First-principles data

monoclinic Na4Zn2TiSnS2Se6 (space group Cm) by r2SCAN -> energy of mixing from Na2ZnSnSSe3 and Na2ZnTiSSe3 in the Cm structure 0.531 meV/atom